First-principles data

Within DFT (r2SCAN), neutral V_Cs in CsTaP2O8 (C2/m, No. 12) (48-site supercell) (remark: doubtful) is found to have a total magnetic moment per cell of 1 μB.

ZnSiSbAs (I2$_{1}$2$_{1}$2$_{1}$, #24) was studied in DFT-PBEsol, where its hole effective mass (harmonic mean over directions) equals 0.092 m_0, its shear modulus (VRH average) equals 36.60 GPa, its VRH-averaged elastic modulus E equals 92.28 GPa, its highest Γ-point phonon frequency of the simulation cell equals 360.7 cm^-1, its Poisson's ratio (Hill) equals 0.261 and its polycrystalline longitudinal sound velocity equals 4.756 km s⁻¹.

Within rMS-RPBEl, the (001) facet of Ta$_{6}$Cr$_{5}$Mn (Immm, #71) (6.5 Å thick film) (remark: doubtful) is found to have a spin polarisation of the electronic states near the Fermi level of -27.21 %.

In substituting for V in BaVF6 (R-3m) (12.5% In) was studied in DFT (r2SCAN), where its unit-cell edge length a equals 7.415 Å, its lattice parameter c equals 7.198 Å, its average distance from the dopant site to its 6 nearest neighbors equals 2.075 Å and its change in average atomic volume equals 1.635 %.

Within PET-OMAD-S (machine-learned potential), Sc3InN4 (I4/mmm) is found to have a formation enthalpy of -1.49 eV per atom.

Within HSEsol+SOC, the (11-20) surface of Rb3OI (P63/mmc) (11.6 Å film) is found to have a calculated minimum vertical band gap of 1.551 eV.

Nb$_{2}$W$_{4}$C$_{3}$N$_{3}$ (P3m1, #156) was studied in SevenNet-l3i5 (machine-learned potential), where its shear modulus (VRH average) equals 109.8 GPa, its VRH-averaged elastic modulus E equals 296.8 GPa, its C$_{11}$ equals 468.2 GPa, its C$_{12}$ equals 239.0 GPa, its C$_{13}$ equals 255.1 GPa and its C$_{33}$ equals 588.1 GPa.

Within DFT-PBEsol, TaNi$_{5}$ (P2/m, #10) is found to have a bulk elastic modulus of 237 GPa.